First-principles data

TASK gives an O vacancy with added N near the interface of amorphous HfO2 on monolayer WS2 (1.1 Å into the amorphous HfO2 from interface 1) (remark: one site in one model; one charge is only metastable; the defect moves or rebonds away from this site; the same calculation in HSE06 missed its lab check) an E(+3/+1) − E_v, 1L-WS2 of -0.12 eV and an E(+2/+1) − E_v, 1L-WS2 of -0.31 eV.